## diamond (carbon), Y_C, charge 0, spin 1/2, about Cs symmetry, nucleus: C with 4 C at 1.51 to 1.54 Å, 3.6 Å from the atom with the most spin, mean of 2 alike
r2SCAN on HSE06 geometries results
remark: in a test radical the isotropic part was over 25% off the all-electron value
isotropic HFCC for ¹³C: 8.60 MHz
axial component b of the carbon-13 hyperfine tensor (A∥ = a + 2b): 1.27 MHz

## 4H-carborundum in P6_3mc, Pt_Si, 4H polytype, charge -2, spin 1, on the hexagonal site of Si, about C3v symmetry, nucleus: C with 4 Si at 1.86 to 1.90 Å, 4.78 Å from the atom with the most spin, mean of 3 alike
HSE06 hybrid DFT results
remark: the ground state is unsure
isotropic HFCC for ¹³C: 1.87 MHz
axial component b of the carbon-13 hyperfine tensor (A∥ = a + 2b): 0.28 MHz
site spin magnetisation (Voronoi-cell integration): 0.004 electrons
net p-electron spin within the atom's projector augmented-wave sphere: 0.002 electrons